First-principles data

r²SCAN+rVV10 on rescaled rev-vdW-DF2 geometries run on atomic F on the N-terminated ε-TaN(10-11) surface, 1.2 fluorine atoms per square nanometre, energetically most favourable site (remark: the same calculation in rev-vdW-DF2 missed its lab check on pure metals) finished: energy of HF(g) → adsorbed F + ½ H₂(g), negative if exothermic = -2.59 eV
RPBE on rescaled rev-vdW-DF2 geometries run on atomic F on the Al-terminated θ-CuAl2(001) surface, 1.4 fluorine atoms per square nanometre, energetically most favourable site (remark: the same calculation in rev-vdW-DF2 missed its lab check on pure metals; not fully relaxed) finished: energy of HF(g) → adsorbed F + ½ H₂(g), negative if exothermic = -1.57 eV
HSE06-D3(BJ)//r²SCAN+rVV10 run on H-covered InN(0001)-(2×2) surface with N adatoms, reaction AlCH3(g) → AlCH3* (adsorption of a growth species), lateral cell area of 1.30 nm² (remark: not checked against measurements; a bond of the slab itself opens) finished: ΔE_ads (negative when energetically favorable) = -3.62 eV